Q: What does r2SCAN+rVV10 give for Im-3m Ta(110) on P212121 Ag2SiO3(010)?
A: The shortest interatomic distance across the interface is 2.11 Å and the interfacial dipole energy is 0.23 eV.

Task: estimate the r2SCAN+rVV10 result for F-43m aluminum phosphide (110) with a Fm-3m scandium antimonide (100) overlayer.
Answer: shortest interatomic distance across the interface 2.55 Å and interfacial dipole energy -0.36 eV

Task: estimate the r2SCAN+rVV10 result for P63/mmc Dy(10-10) on Fddd Ag2SO4(111).
Answer: shortest interatomic distance across the interface 2.22 Å and interfacial dipole energy -0.65 eV

Q: What does r2SCAN+rVV10 give for Fd-3m LaRu2(110) on P6/mmm Li3N(10-10)?
A: The shortest interatomic distance across the interface is 1.97 Å and the interfacial dipole energy is 2.31 eV.

Task: estimate the r2SCAN+rVV10 result for P63/mmc Mg(10-10) on C2/c BeP2(11-1).
Answer: shortest interatomic distance across the interface 2.48 Å and interfacial dipole energy -0.84 eV

Q: What does r2SCAN+rVV10 give for P42/mnm tantalum dioxide (110) with a Fm-3m scandium arsenide (100) overlayer?
A: The shortest interatomic distance across the interface is 2.13 Å and the contact potential difference (CPD) is 0.79 eV.

Q: What does r2SCAN+rVV10 give for Fd-3m calcium pyrotantalate (100) with an Immm Nb3B4 (001) overlayer?
A: The shortest interatomic distance across the interface is 1.98 Å and the interfacial dipole energy is -1.07 eV.

Task: estimate the r2SCAN+rVV10 result for Fm-3m zirconia (111) with a P213 cobalt monosilicide (111) overlayer.
Answer: shortest interatomic distance across the interface 1.94 Å and interfacial dipole energy 0.53 eV